Calculated properties

Ba2TlInSb2 (No. 8) by DFT (PBEsol) -> v_L (polycrystal) 2.974 km/s, v_t (polycrystal) 1.681 km/s, θ_D from elastic constants 167.5 K
V6Mo3ZnW2 (Immm) by HSE03 -> volume 14 Å³ per atom
Ba3CoN2O (No. 123) by DFT (PBEsol) -> volume 21 Å³ per atom
In4RhCu (I422) by r2SCAN meta-GGA -> N(E) within ~0.2 eV of E_F 0.392 states/eV per atom
ScAlN2 (P4/mmm) by DFT (PBEsol) -> volume 10 Å³ per atom
CuInAg (No. 11) by DFT-LDA (remark: doubtful: it includes the strain energy of another functional's geometry) -> ΔE_f 0.0 eV atom⁻¹
YLu2F3Br6 (No. 12), uniaxial [001] strain of +1% by HSE06+D3(BJ) (remark: without LO-TO splitting) -> ω_max(Γ) 522 1/cm
Ca2MgPAs (No. 36) by WC -> volume 24 Å³ per atom
FeTaF6 (Fm-3m), -1% uniaxial strain along [001] by r2SCAN meta-GGA -> density ρ 4.467 g/cc, mean NN distance 1.965 angstrom, minimum first-shell distance around Ta 1.952 angstrom, maximum first-shell bond length around tantalum 1.980 angstrom, mean lateral strain ε_lat 0.881 %
Ge3SSe5 (No. 156) by rVV10 -> density ρ 5.117 g/cc, mean NN distance 2.598 angstrom, cell length a 3.651 angstrom, c-axis length 18.12 angstrom, average distance from the Ge site to its 6 nearest neighbors 2.603 angstrom
YZrF6 (No. 225) by DFT (PBEsol) -> Poisson's ratio (Hill) 0.379
SrPb3S4 (R-3m), -1% uniaxial strain along [1-100] by mBEEF -> E_strain 0.659 meV/atom, axial stress under uniaxial loading (tensile positive) -0.693 GPa